Computed values

According to DFT-r2SCAN, the (100) Ca9As2S6 surface (Pnma) has a γ_surf of 0.72 J/m2.
At the DFT-r2SCAN level, the (11-20) K3Pd8Hg surface (P3m1) shows a γ_surf of 0.75 J/m2.
According to DFT-r2SCAN, the (21-31) surface of Sc2Ni12Ge7 (P-6) (no spin) has a γ_surf of 1.66 J/m2.
According to DFT-r2SCAN, the (0001) Zr21Si6C6N22 surface (P-3m1) has a γ_surf of 2.96 J/m2.
According to DFT-r2SCAN, the (010) SrZn2 surface (Imma) has a γ_surf of 0.83 J/m2.
According to DFT-r2SCAN, the (010) Eu4WO7 surface (P21) has a γ_surf of 0.94 J/m2.
According to DFT-r2SCAN, the (0001) KTa3S6 surface (P-62m) has a γ_surf of 0.26 J/m2.
At the DFT-r2SCAN level, the (001) Mg3Pd4P surface (P4/nmm) shows a γ_surf of 0.23 J/m2.
At the DFT-r2SCAN level, the (10-12) D88 pentatitanium trisilicide surface shows a γ_surf of 2.14 J/m2.
At the r2SCAN+rVV10 level, the (101) surface of In2SbP (I-42d) shows a γ_surf of 0.80 J/m2.
At the r2SCAN+rVV10 level, the (01-11) surface of GdW3(N3)24 (P3) (remark: perhaps lowered by a distortion) shows a γ_surf of 0.13 J/m2.
At the DFT-r2SCAN level, the (001) FePt2 surface (I4/mmm) shows a γ_surf of 1.58 J/m2.
At the r2SCAN+rVV10 level, the (110) SrBeI4 surface (I41/amd) shows a γ_surf of 0.21 J/m2.
At the r2SCAN+rVV10 level, the (211) Mg2SnTe4 surface (I-4) shows a γ_surf of 0.53 J/m2.
According to DFT-r2SCAN, the (10-14) Zr4W3Mo3Re2 surface (R-3m) has a γ_surf of 3.16 J/m2.
At the DFT-PBEsol level, the (11-23) surface of CaNi4B (P6/mmm) (no spin) shows a γ_surf of 2.10 J/m2.